DFT results

| Formula | Space group | Functional | Remark | Formation energy [eV per atom] |
|---|---|---|---|---|
| TiTaSiGe | Pmm2 | DFT (PBE) | doubtful: it includes the strain energy of another functional's geometry | -0.3 |
| Mo₃TaS₈ | #44 | DFT (LDA) | doubtful: it includes the strain energy of another functional's geometry | -1.2 |
| Sr2TiSnO6 | P4/mmm | SevenNet-0 (machine-learned potential) | - | -2.7 |
| HfTiSr₂O₆ | #38 | MACE-MPA-0 (machine-learned potential) | - | -3.4 |
| ZrSi₃C₂Ge₂ | #156 | PET-OMat-S (machine-learned potential) | doubtful: it includes the strain energy of another functional's geometry | 0.1 |
| NbTaCN | #8 | PET-OMAD-S (machine-learned potential) | - | -0.9 |
| NbTiS3Se | P3m1 | rev-vdW-DF2 | doubtful: it includes the strain energy of another functional's geometry | -1.2 |
| Fe2SeTe | P4mm | DFT (LDA) | - | -0.1 |
| Ag₂Au₅ | #166 | PET-OMAD-S (machine-learned potential) | - | 0.0 |
| HfVCrN₃ | #107 | DFT (PBEsol) | doubtful | -1.2 |
| Al₅ScAg₆O₁₂ | #162 | MACE-MPA-0 (machine-learned potential) | - | -2.1 |
| Al₄ZrNa | #6 | PET-MAD-S 1.6 (machine-learned potential) | - | 0.0 |